First-principles data

crystal; system; theory; remark; result
vacant O site near the boundary between non-crystalline Al2O3 and non-crystalline In3GaZn2O8; 0.1 Å into the amorphous In3GaZn2O8 from interface 1, at a site bonded to 1 Al + 1 Ga + 1 In; HSE06; one site in one model; "net magnetic moment (spin only) in charge state 0 0.00 Bohr magnetons; shortest Ga-In distance across the vacancy in charge state 0 2.71 Å"
low-density amorphous InGaZnO4 (5.24 g/cm³); "Zn atom (bonded to 5 O; 2.59 Å from the defect) at interstitial H (charge -1; as a hydroxyl; nearest metals Zn at 2.3 Å, Zn at 2.6 Å, In at 2.9 Å, In at 3.0 Å and In at 3.3 Å)"; r²SCAN; "not checked against measurements; a learned potential made the glass; metals trap two of the electrons, and in HSE06 such forms are almost never as stable as charge +1; without the cell's charged background, about 0.2 eV higher per unit of positive charge; with the core hole its sign may differ"; "Zn 1s binding energy shift in the initial-state approximation, relative to the Zn mean in the pristine film 0.23 eV; initial-state zinc 1s core-electron binding energy minus that of the same atom without the defect -0.20 eV"